Computed values

[EAM (force field)] Fe4Ni5Pt in P2/m: bulk modulus K = 159 GPa